Relaxed structures from a DFT study of Mo on Si's site at the Si core of the basal 90° Shockley partial in SiC (P63mc)

They can include metastable forms and reference structures, such as a clean host or a free molecule. Learned potentials proposed many of the starting structures, and made any amorphous part.

The defect in the dipole's cell (C448MoSi447, charge -2), relaxed in r2SCAN:
896
Lattice="19.5304 -20.1947 -1.4829 17.7455 20.1947 1.5496 0 0 12.3107" pbc="T T T"
C 7.012 -2.981 -0.082
Si 5.334 -2.255 -0.096
C 19.105 -17.969 -0.003
Si 20.9 -17.345 -0.015
C 15.693 -15.422 0.019
C 20.986 -15.45 0.004
Si 17.461 -14.802 0.015
Si 22.777 -14.825 0.004
C 17.502 -12.906 0.026
C 22.817 -12.92 0.025
Si 15.736 -12.277 0.03
Si 21.042 -12.284 0.026
Si 26.39 -12.31 0.044
C 10.429 -10.42 0.03
C 15.737 -10.395 0.04
C 21.053 -10.389 0.038
C 26.4 -10.394 0.047
Si 13.962 -9.782 0.04
Si 19.272 -9.758 0.041
Si 24.62 -9.741 0.043
C 8.648 -7.955 0.006
C 24.617 -7.826 0.05
Si 10.42 -7.361 0.039
C 31.813 -5.318 0.045
Si 6.935 -4.855 -0.031
Si 28.187 -4.557 0.048
C 33.728 -2.807 0.028
C 28.173 -2.568 0.044
Si 31.944 -2.143 0.033
C 13.941 -7.901 0.052
C 19.25 -7.862 0.053
C 29.973 -7.822 0.054
Si 15.696 -7.259 0.058
Si 21.023 -7.226 0.053
Si 26.403 -7.166 0.051
C 10.412 -5.51 0.061
C 15.643 -5.374 0.075
C 20.966 -5.337 0.062
C 26.388 -5.247 0.053
Si 12.138 -4.821 0.08
Si 17.392 -4.726 0.073
Si 22.738 -4.685 0.059
C 12.082 -2.934 0.124
C 17.273 -2.834 0.086
C 22.613 -2.796 0.063
Si 15.48 -2.218 0.106
Si 20.79 -2.181 0.071
Si 26.202 -2.051 0.056
C 15.249 -0.333 0.131
C 20.554 -0.301 0.074
C 25.719 -0.232 0.065
Si 18.761 0.323 0.087
Si 10.32 -2.409 0.153
Si 13.425 0.279 0.185
C 9.896 -0.575 0.45
C 8.309 -0.56 1.102
Si 7.89 -2.393 1.443
C 2.936 -0.318 1.431
Si 4.76 0.293 1.377
C 4.94 2.184 1.44
Si 6.778 2.769 1.442
Si 18.245 -17.332 1.54
C 23.659 -15.47 1.539
Si 20.111 -14.811 1.547
Si 7.767 -7.355 1.539
C 7.78 -5.497 1.523
C 4.439 -2.876 1.455
Si 2.715 -2.214 1.464
C 34.88 -0.289 1.548
Si 36.68 0.334 1.537
Si 26.632 0.505 1.53
C 6.821 4.678 1.496
Si 10.429 10.445 1.543
C 15.801 12.31 1.538
C 21.1 12.282 1.537
Si 17.584 12.933 1.534
Si 22.872 12.883 1.537
Si 12.241 12.98 1.536
C 17.646 14.825 1.519
C 22.909 14.762 1.516
Si 14.095 15.492 1.523
Si 19.435 15.452 1.51
C 19.557 17.349 1.484
Si 17.81 17.997 1.494
C 18.333 -15.439 1.55
Si 14.832 -14.778 1.56
C 14.86 -12.892 1.568
C 20.154 -12.911 1.562
C 25.49 -12.943 1.576
Si 13.09 -12.277 1.568
Si 18.384 -12.282 1.566
Si 23.713 -12.291 1.568
C 13.089 -10.406 1.576
C 18.39 -10.392 1.578
C 23.726 -10.387 1.579
Si 11.313 -9.812 1.572
Si 16.613 -9.764 1.581
Si 21.943 -9.751 1.579
Si 27.292 -9.74 1.589
C 11.302 -7.947 1.579
C 16.588 -7.874 1.594
C 21.928 -7.849 1.589
C 27.297 -7.816 1.59
Si 13.053 -7.301 1.593
Si 18.352 -7.241 1.595
Si 23.708 -7.202 1.59
Si 29.079 -7.16 1.592
C 13.018 -5.425 1.615
C 18.293 -5.354 1.608
C 23.664 -5.309 1.596
C 29.093 -5.231 1.59
Si 9.542 -4.92 1.601
Si 14.751 -4.753 1.619
Si 20.054 -4.71 1.604
Si 30.925 -4.655 1.585
Si 25.447 -4.635 1.594
C 14.649 -2.859 1.644
C 19.929 -2.819 1.612
C 30.998 -2.764 1.579
C 25.343 -2.747 1.597
Si 18.124 -2.199 1.624
Si 34.665 -2.181 1.561
Si 23.482 -2.145 1.602
Si 29.191 -2.058 1.635
C 17.909 -0.315 1.633
C 23.173 -0.276 1.609
Si 21.399 0.337 1.614
Si 31.375 0.404 1.578
C 10.508 2.085 1.645
C 15.933 2.203 1.631
C 21.238 2.231 1.603
C 31.584 2.284 1.573
C 26.414 2.379 1.591
Si 12.303 2.77 1.638
Si 17.699 2.837 1.613
Si 22.986 2.873 1.595
Si 33.352 2.882 1.564
Si 28.158 2.971 1.573
C 12.236 4.673 1.597
C 17.612 4.727 1.592
C 22.918 4.761 1.584
C 28.181 4.848 1.581
Si 8.627 5.29 1.559
Si 14.02 5.333 1.592
Si 19.381 5.363 1.585
Si 24.67 5.419 1.581
Si 29.945 5.436 1.574
C 8.637 7.221 1.553
C 13.991 7.24 1.572
C 19.338 7.258 1.571
C 24.643 7.296 1.574
C 29.955 7.315 1.58
Si 12.204 7.867 1.566
Si 17.56 7.879 1.569
Si 22.872 7.888 1.57
Si 28.18 7.91 1.577
C 12.206 9.779 1.551
C 17.55 9.771 1.555
C 22.856 9.764 1.559
Si 15.777 10.409 1.552
Si 21.09 10.394 1.553
Si 26.398 10.373 1.567
C 9.557 -3.089 1.664
Si 12.867 -2.261 1.671
Si 16.102 0.309 1.658
C 12.574 -0.377 1.752
C 29.608 -0.246 1.799
Si 10.704 0.185 1.887
Si 7.492 0.207 2.751
C 5.621 -0.36 2.886
Si 6.935 -4.855 3.047
C 7.012 -2.981 2.995
Si 5.334 -2.255 2.981
Si 2.074 0.322 2.98
C 7.685 2.105 2.971
C 2.244 2.214 3.001
Si 4.056 2.827 2.988
Si 5.931 5.335 3.037
Si 22.071 15.42 3.046
C 16.896 17.365 3.037
C 19.111 -17.968 3.075
Si 20.903 -17.344 3.063
C 15.697 -15.42 3.097
C 20.988 -15.449 3.082
Si 17.465 -14.8 3.093
Si 22.778 -14.825 3.082
C 17.503 -12.905 3.104
C 22.817 -12.919 3.103
Si 15.737 -12.276 3.107
Si 21.043 -12.284 3.104
Si 26.39 -12.31 3.122
C 10.429 -10.417 3.108
C 15.737 -10.394 3.118
C 21.053 -10.389 3.116
C 26.4 -10.394 3.125
Si 13.962 -9.781 3.118
Si 19.273 -9.758 3.119
Si 24.619 -9.742 3.121
C 8.648 -7.954 3.084
C 13.941 -7.9 3.13
C 19.25 -7.862 3.131
C 24.615 -7.829 3.127
C 29.974 -7.823 3.131
Si 10.42 -7.361 3.117
Si 15.696 -7.259 3.135
Si 21.023 -7.226 3.13
Si 26.399 -7.17 3.129
C 10.412 -5.51 3.139
C 20.966 -5.337 3.14
C 26.382 -5.258 3.132
C 31.817 -5.319 3.123
Si 22.738 -4.685 3.137
Si 28.176 -4.567 3.137
C 22.614 -2.797 3.142
C 33.742 -2.811 3.106
C 28.159 -2.615 3.148
Si 20.792 -2.183 3.15
Si 26.213 -2.055 3.133
Si 31.968 -2.139 3.11
C 32.258 -0.258 3.098
C 25.825 -0.218 3.117
Si 24.048 0.363 3.13
Si 34.04 0.35 3.092
C 34.213 2.242 3.098
C 23.86 2.258 3.132
C 29.009 2.401 3.134
Si 9.544 2.693 3.137
Si 20.356 2.85 3.141
Si 30.759 2.939 3.116
Si 25.575 2.951 3.128
C 9.528 4.628 3.116
C 14.933 4.711 3.136
C 20.273 4.738 3.126
C 25.546 4.826 3.121
C 30.816 4.82 3.115
Si 11.32 5.299 3.127
Si 16.71 5.353 3.128
Si 22.034 5.377 3.121
Si 27.304 5.453 3.114
C 11.31 7.222 3.107
C 16.67 7.252 3.111
C 21.995 7.267 3.11
C 27.295 7.323 3.115
Si 9.531 7.87 3.093
Si 14.885 7.874 3.108
Si 20.222 7.881 3.108
Si 25.521 7.903 3.112
C 9.537 9.791 3.082
C 14.882 9.773 3.093
C 20.207 9.767 3.094
C 25.511 9.77 3.106
Si 13.105 10.42 3.088
Si 18.439 10.403 3.091
Si 23.739 10.381 3.096
C 13.127 12.329 3.077
C 18.458 12.299 3.075
C 23.739 12.257 3.08
Si 14.919 12.948 3.074
Si 20.235 12.917 3.072
C 14.977 14.842 3.062
C 20.29 14.807 3.053
Si 16.777 15.468 3.055
C 15.643 -5.374 3.153
Si 12.138 -4.821 3.158
Si 17.392 -4.726 3.15
C 12.082 -2.934 3.201
C 17.273 -2.834 3.164
Si 10.319 -2.409 3.231
Si 15.48 -2.218 3.184
C 15.249 -0.333 3.209
C 20.557 -0.302 3.157
Si 18.763 0.322 3.168
C 13.242 2.171 3.188
C 18.598 2.216 3.153
Si 15.018 2.818 3.167
Si 13.425 0.279 3.263
Si 28.809 0.539 3.287
C 9.896 -0.575 3.528
C 8.309 -0.56 4.18
C 4.439 -2.876 4.533
Si 7.89 -2.393 4.521
Si 2.714 -2.214 4.542
C 2.934 -0.318 4.509
Si 4.759 0.293 4.455
C 4.94 2.184 4.517
Si 6.778 2.769 4.52
Si 18.25 -17.331 4.619
C 23.66 -15.47 4.617
C 18.335 -15.438 4.628
Si 14.836 -14.774 4.637
Si 20.113 -14.81 4.625
C 14.862 -12.889 4.645
C 20.155 -12.911 4.64
Si 13.092 -12.274 4.647
Si 18.384 -12.281 4.644
Si 23.714 -12.291 4.646
Si 7.767 -7.355 4.617
C 7.779 -5.497 4.6
Si 34.675 -2.182 4.639
C 34.901 -0.29 4.626
Si 36.691 0.334 4.616
C 31.603 2.28 4.648
Si 33.365 2.883 4.641
C 6.821 4.678 4.574
Si 8.627 5.29 4.637
C 8.637 7.221 4.631
C 13.991 7.24 4.65
C 19.338 7.258 4.648
Si 12.204 7.867 4.644
Si 17.56 7.879 4.647
Si 22.871 7.889 4.647
C 12.207 9.779 4.629
C 17.55 9.771 4.632
C 22.856 9.765 4.636
Si 10.429 10.444 4.621
Si 15.777 10.409 4.629
Si 21.09 10.394 4.631
Si 26.398 10.375 4.644
C 15.801 12.31 4.615
C 21.1 12.282 4.614
Si 17.584 12.932 4.611
Si 22.872 12.884 4.614
Si 12.242 12.979 4.614
C 17.646 14.824 4.595
C 22.909 14.762 4.593
Si 14.099 15.49 4.601
Si 19.435 15.452 4.588
C 19.558 17.349 4.561
Si 17.812 17.997 4.57
C 18.013 19.892 4.554
C 25.49 -12.943 4.654
C 13.089 -10.404 4.655
C 18.39 -10.392 4.656
C 23.726 -10.387 4.657
Si 11.313 -9.811 4.65
Si 16.613 -9.764 4.659
Si 21.943 -9.751 4.657
Si 27.292 -9.741 4.667
C 11.301 -7.947 4.657
C 16.588 -7.874 4.672
C 21.928 -7.849 4.667
C 27.297 -7.816 4.668
Si 13.053 -7.301 4.671
Si 18.352 -7.241 4.672
Si 23.707 -7.202 4.668
Si 29.081 -7.163 4.67
C 13.018 -5.425 4.693
C 18.293 -5.354 4.685
C 23.664 -5.308 4.674
C 29.097 -5.238 4.668
Si 9.542 -4.92 4.679
Si 14.751 -4.753 4.696
Si 20.054 -4.71 4.682
Si 30.929 -4.653 4.661
Si 25.446 -4.634 4.671
C 9.557 -3.089 4.742
C 14.649 -2.859 4.722
C 19.929 -2.82 4.69
C 31.014 -2.761 4.654
C 25.346 -2.744 4.673
Si 12.866 -2.261 4.749
Si 18.125 -2.2 4.702
Si 23.491 -2.146 4.679
Si 29.223 -2.025 4.673
C 17.911 -0.316 4.712
C 23.212 -0.275 4.677
C 29.718 -0.196 4.714
Si 16.103 0.309 4.737
Si 21.422 0.338 4.686
Si 31.451 0.383 4.659
Si 26.704 0.522 4.655
C 10.508 2.085 4.723
C 15.933 2.203 4.709
C 21.244 2.23 4.679
C 26.435 2.389 4.666
Si 12.302 2.77 4.716
Si 17.7 2.837 4.691
Si 22.992 2.868 4.671
Si 28.167 3.027 4.663
C 12.236 4.673 4.674
C 17.612 4.727 4.669
C 22.92 4.759 4.661
C 28.18 4.882 4.657
Si 14.02 5.333 4.67
Si 19.381 5.363 4.663
Si 24.669 5.421 4.658
Si 29.949 5.45 4.653
C 24.642 7.298 4.652
C 29.956 7.324 4.657
Si 28.179 7.915 4.655
C 12.574 -0.377 4.83
Si 10.704 0.185 4.965
Si 7.491 0.207 5.829
C 5.62 -0.36 5.964
C 7.685 2.105 6.048
Si 20.903 -17.344 6.143
Si 6.935 -4.855 6.125
C 7.012 -2.981 6.073
Si 5.333 -2.254 6.059
Si 2.075 0.322 6.06
C 2.245 2.214 6.08
Si 4.056 2.827 6.066
Si 5.931 5.335 6.114
Si 20.234 12.917 6.15
C 14.98 14.84 6.14
C 20.29 14.807 6.13
Si 22.07 15.421 6.124
Si 16.779 15.467 6.133
C 16.903 17.362 6.115
C 19.111 -17.968 6.155
C 15.697 -15.42 6.173
C 20.988 -15.449 6.16
Si 17.465 -14.8 6.17
Si 22.778 -14.825 6.16
C 17.503 -12.905 6.181
C 22.817 -12.92 6.18
Si 15.737 -12.276 6.186
Si 21.043 -12.284 6.181
Si 26.39 -12.31 6.2
C 10.429 -10.417 6.187
C 15.737 -10.394 6.196
C 21.053 -10.389 6.194
C 26.4 -10.394 6.203
Si 13.962 -9.781 6.197
Si 19.273 -9.758 6.197
Si 24.62 -9.742 6.198
C 8.647 -7.954 6.162
C 13.941 -7.9 6.208
C 19.25 -7.862 6.209
C 24.616 -7.828 6.205
C 29.975 -7.826 6.209
Si 10.42 -7.361 6.195
Si 15.696 -7.259 6.213
Si 21.023 -7.226 6.208
Si 26.401 -7.167 6.206
C 10.412 -5.51 6.216
C 15.643 -5.375 6.231
C 20.966 -5.337 6.217
C 26.385 -5.252 6.208
C 31.818 -5.319 6.201
Si 12.138 -4.821 6.236
Si 17.391 -4.726 6.228
Si 22.738 -4.685 6.214
Si 28.184 -4.559 6.203
C 17.273 -2.835 6.242
C 22.616 -2.796 6.218
C 33.752 -2.815 6.183
C 28.177 -2.596 6.198
Si 20.795 -2.184 6.226
Si 26.216 -2.053 6.211
Si 31.983 -2.142 6.188
C 20.57 -0.302 6.229
C 32.305 -0.264 6.18
C 25.832 -0.223 6.219
Si 18.769 0.323 6.243
Si 34.066 0.348 6.174
Si 24.057 0.357 6.218
Si 28.831 0.548 6.17
C 18.6 2.216 6.23
C 34.221 2.243 6.177
C 23.864 2.255 6.21
C 29.025 2.422 6.189
Si 9.544 2.693 6.215
Si 15.017 2.818 6.244
Si 20.358 2.849 6.217
Si 25.579 2.95 6.202
Si 30.772 2.946 6.185
C 9.528 4.627 6.193
C 14.933 4.711 6.213
C 20.273 4.738 6.203
C 25.545 4.826 6.197
C 30.822 4.827 6.189
Si 11.32 5.299 6.205
Si 16.71 5.353 6.205
Si 22.034 5.376 6.198
Si 27.299 5.466 6.193
C 11.31 7.221 6.184
C 16.67 7.252 6.188
C 21.995 7.266 6.187
C 27.293 7.331 6.194
Si 9.531 7.87 6.17
Si 14.885 7.874 6.186
Si 20.222 7.881 6.185
Si 25.519 7.907 6.19
C 9.537 9.79 6.16
C 14.882 9.772 6.17
C 20.207 9.767 6.172
C 25.51 9.772 6.183
Si 13.105 10.419 6.166
Si 18.439 10.403 6.168
Si 23.738 10.382 6.174
C 13.128 12.328 6.154
C 18.458 12.299 6.153
C 23.739 12.258 6.158
Si 14.92 12.947 6.152
C 12.082 -2.934 6.279
Si 10.319 -2.409 6.308
Si 15.48 -2.219 6.261
C 15.248 -0.333 6.286
Si 13.425 0.278 6.34
C 13.242 2.171 6.266
C 9.895 -0.575 6.605
C 8.309 -0.56 7.258
Si 4.759 0.293 7.533
C 4.439 -2.876 7.611
Si 7.89 -2.393 7.598
Si 2.714 -2.214 7.621
C 2.934 -0.318 7.589
C 29.711 -0.196 7.64
C 4.94 2.184 7.596
Si 6.778 2.769 7.598
C 19.559 17.349 7.639
Si 17.814 17.997 7.65
C 18.015 19.893 7.637
Si 18.244 -17.332 7.697
C 23.659 -15.47 7.695
C 18.333 -15.439 7.706
Si 14.831 -14.779 7.714
Si 20.111 -14.811 7.703
C 14.86 -12.892 7.723
C 20.154 -12.911 7.718
C 25.49 -12.943 7.732
Si 13.09 -12.278 7.726
Si 18.384 -12.282 7.722
Si 23.713 -12.291 7.724
C 13.089 -10.407 7.733
C 18.39 -10.392 7.734
C 23.726 -10.387 7.734
Si 11.313 -9.812 7.729
Si 16.613 -9.764 7.737
Si 21.943 -9.751 7.735
Si 27.292 -9.741 7.744
C 11.301 -7.947 7.735
C 16.588 -7.874 7.75
C 21.928 -7.849 7.745
C 27.297 -7.817 7.745
Si 7.767 -7.355 7.695
Si 13.053 -7.301 7.749
Si 23.707 -7.203 7.745
Si 29.081 -7.163 7.745
C 7.779 -5.497 7.678
C 29.097 -5.238 7.74
Si 30.928 -4.653 7.738
Si 25.446 -4.634 7.749
C 31.013 -2.761 7.728
Si 34.675 -2.182 7.72
Si 29.221 -2.027 7.713
C 34.9 -0.29 7.718
Si 36.691 0.334 7.701
Si 31.447 0.383 7.7
C 31.601 2.279 7.719
C 26.433 2.39 7.741
Si 22.991 2.868 7.747
Si 33.364 2.883 7.717
Si 28.166 3.026 7.719
C 6.821 4.678 7.652
C 17.612 4.727 7.746
C 22.92 4.759 7.738
C 28.179 4.88 7.727
Si 8.627 5.29 7.715
Si 14.02 5.333 7.748
Si 19.381 5.363 7.739
Si 24.669 5.421 7.734
Si 29.948 5.449 7.727
C 8.637 7.221 7.708
C 13.991 7.24 7.727
C 19.338 7.258 7.726
C 24.642 7.298 7.729
C 29.956 7.323 7.734
Si 12.204 7.867 7.721
Si 17.56 7.879 7.724
Si 22.871 7.889 7.725
Si 28.179 7.915 7.735
C 12.207 9.778 7.706
C 17.55 9.771 7.71
C 22.856 9.765 7.714
Si 10.43 10.443 7.699
Si 15.777 10.409 7.707
Si 21.09 10.394 7.709
Si 26.397 10.375 7.722
C 15.801 12.309 7.693
C 21.1 12.283 7.692
Si 17.584 12.932 7.69
Si 22.872 12.884 7.692
Si 12.243 12.979 7.692
C 17.647 14.824 7.674
C 22.909 14.762 7.671
Si 14.103 15.487 7.678
Si 19.436 15.452 7.666
Si 18.352 -7.241 7.75
C 13.018 -5.425 7.771
C 18.293 -5.354 7.763
C 23.664 -5.308 7.751
Si 9.542 -4.92 7.757
Si 14.751 -4.753 7.774
Si 20.054 -4.71 7.759
C 9.557 -3.089 7.819
C 14.649 -2.859 7.8
C 19.929 -2.82 7.765
C 25.346 -2.744 7.751
Si 12.866 -2.261 7.827
Si 18.124 -2.2 7.778
Si 23.49 -2.146 7.755
C 17.91 -0.315 7.785
C 23.211 -0.275 7.763
Si 16.103 0.309 7.812
Si 21.421 0.338 7.766
Si 26.687 0.524 7.786
C 10.508 2.085 7.8
C 15.933 2.203 7.785
C 21.244 2.23 7.756
Si 12.302 2.77 7.794
Si 17.7 2.837 7.767
C 12.236 4.673 7.752
C 12.574 -0.377 7.908
Si 10.704 0.185 8.043
Si 7.492 0.207 8.907
C 5.621 -0.36 9.042
Si 5.334 -2.254 9.137
Si 2.074 0.321 9.14
Si 28.811 0.538 9.067
C 7.685 2.105 9.126
Si 4.056 2.827 9.144
C 19.105 -17.969 9.233
Si 20.9 -17.345 9.22
C 20.986 -15.45 9.238
Si 17.461 -14.802 9.248
Si 22.777 -14.825 9.238
C 8.648 -7.955 9.239
Si 6.935 -4.855 9.203
C 7.012 -2.981 9.151
C 28.158 -2.616 9.249
C 2.244 2.214 9.159
C 29.005 2.398 9.246
Si 5.931 5.335 9.192
Si 9.531 7.87 9.248
C 9.537 9.79 9.238
C 14.882 9.772 9.248
C 20.207 9.767 9.25
Si 13.105 10.419 9.244
Si 18.439 10.403 9.246
C 13.128 12.328 9.233
C 18.458 12.299 9.231
C 23.739 12.257 9.236
Si 14.92 12.947 9.231
Si 20.234 12.917 9.228
C 14.979 14.84 9.219
C 20.29 14.807 9.209
Si 22.071 15.421 9.202
Si 16.779 15.467 9.211
C 16.903 17.362 9.195
C 15.692 -15.422 9.251
C 17.502 -12.906 9.259
C 22.817 -12.92 9.258
Si 15.736 -12.277 9.263
Si 21.042 -12.284 9.259
Si 26.39 -12.31 9.277
C 10.429 -10.42 9.265
C 15.737 -10.395 9.273
C 21.053 -10.389 9.272
C 26.4 -10.394 9.28
Si 13.962 -9.782 9.274
Si 19.273 -9.758 9.275
Si 24.619 -9.742 9.276
C 13.941 -7.901 9.286
C 19.25 -7.862 9.287
C 24.615 -7.829 9.283
C 29.974 -7.823 9.287
Si 10.42 -7.361 9.273
Si 15.696 -7.259 9.291
Si 21.023 -7.226 9.286
Si 26.399 -7.17 9.283
C 10.412 -5.51 9.294
C 15.643 -5.375 9.309
C 20.966 -5.337 9.295
C 26.381 -5.258 9.285
C 31.816 -5.319 9.278
Si 12.138 -4.821 9.313
Si 17.391 -4.726 9.306
Si 22.738 -4.685 9.291
Si 28.176 -4.568 9.27
C 17.273 -2.834 9.319
C 22.614 -2.797 9.294
C 33.741 -2.81 9.261
Si 15.48 -2.218 9.338
Si 20.791 -2.183 9.302
Si 26.214 -2.056 9.289
Si 31.967 -2.139 9.266
C 20.557 -0.302 9.302
C 32.252 -0.257 9.263
C 25.824 -0.216 9.322
Si 18.763 0.323 9.318
Si 34.037 0.35 9.256
Si 24.046 0.364 9.307
C 13.242 2.171 9.344
C 18.598 2.216 9.307
C 34.211 2.242 9.255
C 23.858 2.259 9.288
Si 9.544 2.693 9.292
Si 15.018 2.818 9.322
Si 20.356 2.85 9.294
Si 30.758 2.938 9.255
Si 25.573 2.953 9.279
C 9.528 4.627 9.271
C 14.934 4.711 9.291
C 20.273 4.738 9.28
C 25.545 4.827 9.273
C 30.815 4.818 9.263
Si 11.32 5.299 9.283
Si 16.71 5.353 9.283
Si 22.034 5.377 9.274
Si 27.304 5.453 9.273
C 11.31 7.221 9.262
C 16.67 7.252 9.266
C 21.995 7.266 9.265
C 27.295 7.322 9.273
Si 14.885 7.874 9.264
Si 20.222 7.881 9.263
Si 25.521 7.903 9.267
C 25.511 9.769 9.261
Si 23.739 10.381 9.252
C 12.082 -2.934 9.357
Si 10.319 -2.409 9.386
C 15.249 -0.333 9.363
Si 13.425 0.279 9.417
C 9.896 -0.575 9.683
C 8.309 -0.56 10.335
C 29.594 -0.245 10.565
Si 4.76 0.293 10.611
C 4.439 -2.876 10.689
Si 7.89 -2.393 10.676
Si 2.715 -2.214 10.699
C 2.936 -0.318 10.666
C 4.94 2.184 10.673
Si 6.778 2.769 10.676
C 6.821 4.677 10.729
C 22.909 14.762 10.749
Si 19.435 15.452 10.744
C 19.558 17.349 10.718
Si 17.812 17.997 10.729
C 18.014 19.892 10.719
Si 18.238 -17.334 10.774
C 23.659 -15.47 10.772
C 18.33 -15.44 10.784
Si 14.831 -14.779 10.793
Si 20.109 -14.812 10.78
C 14.861 -12.892 10.801
C 20.153 -12.912 10.795
C 25.49 -12.943 10.809
Si 13.09 -12.281 10.803
Si 18.383 -12.282 10.799
Si 23.713 -12.291 10.801
C 13.088 -10.408 10.81
C 18.39 -10.392 10.811
C 23.726 -10.387 10.812
Si 11.313 -9.813 10.806
Si 16.613 -9.765 10.814
Si 21.943 -9.751 10.813
Si 27.292 -9.74 10.822
C 11.302 -7.948 10.812
C 16.588 -7.874 10.827
C 21.928 -7.849 10.823
C 27.297 -7.816 10.822
Si 7.767 -7.355 10.772
Si 13.053 -7.301 10.826
Si 18.352 -7.241 10.828
Si 23.708 -7.202 10.823
Si 29.079 -7.16 10.824
C 7.78 -5.497 10.756
C 13.018 -5.425 10.848
C 18.293 -5.354 10.841
C 23.664 -5.308 10.829
C 29.093 -5.231 10.818
Si 9.542 -4.921 10.834
Si 20.054 -4.71 10.837
Si 30.925 -4.654 10.815
Si 25.447 -4.635 10.825
C 19.929 -2.819 10.843
C 30.997 -2.763 10.803
C 25.343 -2.747 10.826
Si 34.664 -2.181 10.798
Si 23.481 -2.145 10.833
Si 29.19 -2.058 10.754
C 23.173 -0.276 10.83
C 34.88 -0.289 10.795
Si 21.399 0.338 10.838
Si 36.68 0.334 10.778
Si 31.37 0.405 10.785
C 21.238 2.231 10.833
C 31.582 2.284 10.795
C 26.411 2.38 10.816
Si 17.699 2.837 10.845
Si 22.985 2.873 10.824
Si 33.351 2.881 10.793
Si 28.157 2.968 10.814
C 12.236 4.673 10.83
C 17.612 4.727 10.824
C 22.918 4.761 10.815
C 28.181 4.846 10.804
Si 8.627 5.29 10.792
Si 14.021 5.333 10.825
Si 19.381 5.363 10.817
Si 24.67 5.419 10.812
Si 29.945 5.435 10.808
C 8.637 7.221 10.786
C 13.991 7.24 10.805
C 19.338 7.258 10.804
C 24.643 7.296 10.807
C 29.955 7.315 10.812
Si 12.204 7.867 10.799
Si 17.56 7.879 10.802
Si 22.872 7.888 10.803
Si 28.18 7.909 10.812
C 12.207 9.779 10.784
C 17.55 9.771 10.788
C 22.856 9.764 10.792
Si 10.429 10.444 10.777
Si 15.777 10.409 10.785
Si 21.09 10.394 10.786
Si 26.398 10.373 10.8
C 15.801 12.31 10.772
C 21.1 12.282 10.77
Si 17.584 12.932 10.768
Si 22.872 12.883 10.77
Si 12.242 12.979 10.769
C 17.646 14.825 10.753
Si 14.099 15.49 10.755
Si 14.751 -4.753 10.852
C 9.557 -3.089 10.897
C 14.649 -2.859 10.877
Si 12.867 -2.261 10.904
Si 18.124 -2.199 10.856
C 17.909 -0.315 10.863
Si 16.102 0.309 10.89
Si 26.624 0.507 10.911
C 10.508 2.085 10.878
C 15.933 2.203 10.863
Si 12.303 2.77 10.871
C 12.574 -0.377 10.985
Si 10.704 0.185 11.12
Si 7.492 0.207 11.984
C 5.622 -0.36 12.119
Si 2.074 0.321 12.215
C 7.686 2.105 12.204
C 2.244 2.214 12.235
Si 4.056 2.827 12.221
C 32.201 -0.26 12.335
Mo 28.83 0.292 12.341
Si 34.009 0.35 12.329
C 34.2 2.241 12.332
C 29.007 2.388 12.347
Si 30.748 2.932 12.342
C 9.528 4.628 12.349
C 30.819 4.819 12.345
Si 5.931 5.335 12.27
Si 27.309 5.439 12.349
C 11.31 7.222 12.34
C 16.67 7.252 12.344
C 21.995 7.266 12.343
C 27.297 7.313 12.349
Si 9.531 7.87 12.326
Si 14.885 7.874 12.341
Si 20.222 7.881 12.34
Si 25.523 7.9 12.345
C 9.537 9.791 12.315
C 14.882 9.773 12.326
C 20.207 9.767 12.327
C 25.512 9.767 12.339
Si 13.105 10.42 12.321
Si 18.439 10.403 12.324
Si 23.74 10.379 12.329
C 13.127 12.329 12.31
C 18.458 12.299 12.309
C 23.74 12.256 12.313
Si 14.919 12.948 12.308
Si 20.235 12.917 12.305
C 14.977 14.842 12.297
C 20.29 14.807 12.286
Si 22.071 15.42 12.28
Si 16.777 15.468 12.289
C 16.896 17.365 12.273
Si 23.987 0.37 12.374
C 13.242 2.171 12.421
C 18.597 2.216 12.385
C 23.848 2.263 12.365
Si 9.544 2.693 12.37
Si 15.018 2.818 12.4
Si 20.355 2.85 12.373
Si 25.57 2.951 12.359
C 14.934 4.711 12.368
C 20.273 4.738 12.358
C 25.545 4.824 12.352
Si 11.32 5.299 12.36
Si 16.71 5.353 12.361
Si 22.033 5.377 12.353
C 18.012 19.892 13.792
